* AgAlSeS [I2₁2₁2₁, #24]: HSE06 calculated band gap 2.71 eV
* ThTe₃ (thorium telluride) [Cmcm, #63]: rev-vdW-DF2 volume 31.7 Å³ per atom